We ran transition-state theory on r²SCAN+rVV10 on the reaction O-[C3H9Si]* + Hf(NEtMe)4 → O-Hf(NEtMe)3* + [C3H9Si]NEtMe (Hf(NEtMe)4 = tetrakis(ethylmethylamido)hafnium) at a full inhibitor layer of (dimethylamino)trimethylsilane (bound by SiMe3(NMe2) + H* → SiC3H9* + C2H7N; 2.8 per nm²), less one molecule per cell, on amorphous SiO2 with 4.1 OH per nm² (1.45 nm² cell, gas at 10 Pa) (remark: not checked against measurements; one patch of a glass that a learned potential made; the slab has a lower form; with estimated vibrations) and found that its log10 of the prefactor of the reaction from the adsorbed state in s⁻¹ (250 °C) is 8.7 and its log10 of the rate constant of the reaction from the adsorbed state in s⁻¹ (250 °C) is -12.9.